Computed values

| formula | symmetry | system | theory | remark | κph (T = 300 K, n_def = 1 × 10¹⁷ cm⁻³) [W/mK] | 300 K lattice thermal conductivity at a defect density of 1E18 cm-3 [W/mK] | phonon thermal conductivity at 300 K and a defect density of 1 × 10¹⁹ cm⁻³ [W/mK] | lattice contribution to the thermal conductivity at 300 K with 1 × 10²⁰ defects per cm³ [W/mK] | kL (300 K, defect conc. 1e21 cm⁻³) [W/mK] |
|---|---|---|---|---|---|---|---|---|---|
| wurtzite AlN | P63mc | B on Al's site, neutral, averaged over directions | HSE06 (partly with r2SCAN force constants) + T-matrix and Boltzmann transport | the same calculation in r2SCAN missed its lab check | 340 | 339 | 327 | 257 | 133 |